First-principles data

the gas-phase reaction Sb(NEt2)3 + H2O → Sb(NEt2)2(OH) + HNEt2 was studied in PBE0-D3(BJ) (remark: not checked against measurements; the barrier from the reactants' complex may be much higher), where its activation enthalpy at 298 K (one step, from separated reactants) equals 12.3 kJ/mol and its activation entropy at 298 K and 1 bar (one step, from separated reactants) equals -169 J/(mol K). Within ωB97M-V//ωB97X-D3(BJ), the gas-phase reaction MoOCl4 + Si(OCH3)(OSiH3)3 → MoO(CH3O)Cl3 + SiCl(OSiH3)3 (second reactant: a molecular model of a methoxy group; surface modeled: silica) (remark: not checked against measurements) is found to have an activation enthalpy at 298 K (from separated reactants, singlet path) of 37.4 kJ/mol. Within PBE0-D3(BJ), the gas-phase reaction ReO3Me + H2O → ReO3(OH) + CH4 (remark: not checked against measurements; the barrier from the reactants' complex may be much higher) is found to have an activation enthalpy at 298 K (one step, from separated reactants) of 139.8 kJ/mol and an activation entropy at 298 K and 1 bar (one step, from separated reactants) of -145 J/(mol K). Within r2SCAN-D4//ωB97X-D3(BJ), the gas-phase ligand exchange SiH2I2 + AlCl3 → SiHClI2 + AlHCl2 (remark: not checked against measurements; the saddle lies below the separated products) is found to have an activation enthalpy at 298 K (from separated reactants, singlet path) of 56.8 kJ/mol. the gas-phase reaction HfMe4 + H2O → HfMe3(OH) + CH4 was studied in r2SCAN-D4//PBE0-D3(BJ) (remark: not checked against measurements; a structure keeps a stray imaginary mode; the reactants first form a complex; the barrier from the reactants' complex may be much higher), where its activation enthalpy at 298 K (one step, from separated reactants) equals -19.5 kJ/mol. Within r2SCAN-D4//ωB97M-V, the gas-phase reaction NbH5 + H2O → NbH4(OH) + H2 (remark: not checked against measurements; the reactants first form a complex; the barrier from the reactants' complex may be much higher) is found to have an activation enthalpy at 298 K (one step, from separated reactants) of -82.4 kJ/mol. the gas-phase reaction HCl + cyclo[OSiH2OSiH2OSiH2] → HOSiH2OSiH2OSiH2Cl (second reactant: a molecular model of a siloxane ring of three Si; surface modeled: silica) was studied in ωB97M-V//ωB97X-D3(BJ) (remark: not checked against measurements; part of the path wasn't followed, so the barrier may be higher), where its activation enthalpy at 298 K (from separated reactants, singlet path) equals 79.8 kJ/mol. the gas-phase reaction HfI4 + SiF(OSiH3)3 → HfFI3 + SiI(OSiH3)3 (second reactant: a molecular model of a fluoride; surface modeled: silica) was studied in r2SCAN-D4//ωB97X-D3(BJ) (remark: not checked against measurements; another of the model's groups binds in the highest saddle, which may lie too low), where its activation enthalpy at 298 K (from separated reactants, singlet path) equals 60.6 kJ/mol. Within PBE0-D3(BJ)//ωB97X-D3(BJ), the gas-phase reaction Ru(tmm)(CO)2 + C6H5OH → RuH(OC6H5)(tmm)(CO)2 (second reactant: a molecular model of a phenolic hydroxyl; surface modeled: an oxidised carbon mask, or a resist; tmm: trimethylenemethane) (remark: not checked against measurements; the saddle lies below the product; a lower saddle may exist) is found to have an activation enthalpy at 298 K (from separated reactants, singlet path) of 78.8 kJ/mol. Within PBE0-D3(BJ)//ωB97X-D3(BJ), the gas-phase oxidative addition Ir(MeCp) + CH3OH → IrH(CH3O)(MeCp) (remark: the same calculation in ωB97M-V missed its lab check on activation energies; strong spin-orbit coupling is left out) is found to have an activation enthalpy at 298 K (from separated reactants, triplet path) of -49.5 kJ/mol. the gas-phase reaction SiCl3(CH2CH2CH3) + Si(O)(OSiH3)3 → SiCl3(CH2CHCH3) + Si(OH)(OSiH3)3 (second reactant: a molecular model of a non-bridging oxygen, which is an Si-O radical; surface modeled: silica) was studied in PW6B95-D3(BJ)//ωB97X-D3(BJ) (remark: not checked against measurements; a lower saddle may exist), where its activation enthalpy at 298 K (from separated reactants, doublet path) equals -30.6 kJ/mol. the gas-phase reaction CH2CHCHCCH2 → CH2CCHCCH + H2 was studied in r2SCAN-D4//PBE0-D3(BJ) (remark: the same calculation in ωB97M-V missed its lab check on main-group barriers), where its activation enthalpy at 298 K (one step) equals 329.0 kJ/mol. the gas-phase reaction As(OiPr)3 + H2O → As(OH)(OiPr)2 + iPrOH was studied in r2SCAN-D4//PBE0-D3(BJ) (remark: not checked against measurements; the barrier from the reactants' complex may be much higher), where its activation enthalpy at 298 K (one step, from separated reactants) equals 80.0 kJ/mol. Within r2SCAN+rVV10//PBE0-D3(BJ), the gas-phase reaction Al(MeCp)I2 → AlHI2 + cyclo[C(CH2)CHCHCHCH] (remark: the same calculation in ωB97M-V missed its lab check on main-group barriers; the saddle lies below the separated products; a bond opens before this saddle, over an unknown barrier) is found to have an activation enthalpy at 298 K (one step) of 189.1 kJ/mol. Within ωB97M-V//PBE0-D3(BJ), the gas-phase reaction Ti(OiPr)4 + H2O → Ti(OH)(OiPr)3 + iPrOH (remark: not checked against measurements; the saddle lies below the separated products; the barrier from the reactants' complex may be much higher) is found to have an activation enthalpy at 298 K (one step, from separated reactants) of 13.9 kJ/mol, a Gibbs energy of activation at 298 K and 1 bar (one step, from separated reactants) of 60 kJ/mol, a Gibbs energy of activation at 500 K and 1 bar (one step, from separated reactants) of 91 kJ/mol and a Gibbs energy of activation at 700 K and 1 bar (one step, from separated reactants) of 122 kJ/mol. Within ωB97M(2)//PBE0-D3(BJ), the gas-phase reaction Ir(acac)(CO)2 + H2 → IrH(CO)2 + Hacac (acac: acetylacetonato) (remark: not checked against measurements; the saddle lies below the separated products; oxidative addition wasn't searched) is found to have an activation enthalpy at 298 K (one step, from separated reactants) of 134.4 kJ/mol. gas-phase abstraction from NbBr5 by atomic hydrogen to form NbBr4 and HBr was studied in r2SCAN-D4//ωB97X-D3(BJ) (remark: the same calculation in ωB97M-V missed its lab check on activation energies), where its activation enthalpy at 298 K (from separated reactants, doublet path) equals -16.1 kJ/mol. the gas-phase reaction Al(C2H5)2I → AlH(C2H5)I + C2H4 was studied in ωB97M(2)//PBE0-D3(BJ) (remark: the same calculation in ωB97M-V missed its lab check on main-group barriers), where its activation enthalpy at 298 K (one step) equals 142.4 kJ/mol. Within ωB97M(2)//ωB97M-V, the gas-phase reaction In(NMe2)3 + H2S → In(NMe2)2(SH) + HNMe2 (remark: not checked against measurements; the reactants first form a complex; the barrier from the reactants' complex may be much higher) is found to have an activation enthalpy at 298 K (one step, from separated reactants) of -29.0 kJ/mol. the gas-phase reaction Hf(NiPr2)(OMe)3 → Hf(NHiPr)(OMe)3 + propene was studied in r2SCAN-D4//PBE0-D3(BJ) (remark: not checked against measurements), where its activation enthalpy at 298 K (one step) equals 271.2 kJ/mol. Within PBE0-D3(BJ), the gas-phase reaction Ru(tBu-amd)2(CO)2 + H2 → RuH(tBu-amd)(CO)2 + HtBu-amd (tBu-amd: N,N'-di-tert-butylacetamidinato) (remark: not checked against measurements; oxidative addition wasn't searched) is found to have an activation enthalpy at 298 K (one step, from separated reactants) of 135.7 kJ/mol and an activation entropy at 298 K and 1 bar (one step, from separated reactants) of -121 J/(mol K). Within PBE0-D3(BJ)//ωB97X-D3(BJ), the homogeneous gas reaction in which SiBr4 and SiH3N(CH3)2 swap ligands to yield SiBr3N(CH3)2 and SiH3Br (remark: not checked against measurements; part of the path wasn't followed, so the barrier may be higher) is found to have an activation enthalpy at 298 K (from separated reactants, singlet path) of 65.0 kJ/mol. the gas-phase reaction AlH2(hmds) → AlH + SiMe3(NHSiMe3) (hmds: bis(trimethylsilyl)amido) was studied in PBE0-D3(BJ) (remark: not checked against measurements), where its activation enthalpy at 298 K (one step) equals 277.9 kJ/mol and its activation entropy at 298 K and 1 bar (one step) equals 5 J/(mol K). Within r2SCAN-D4//PBE0-D3(BJ), the gas-phase reaction SiF3(OtBu) → SiF3(OH) + Me2C=CH2 (remark: not checked against measurements) is found to have an activation enthalpy at 298 K (one step) of 183.5 kJ/mol.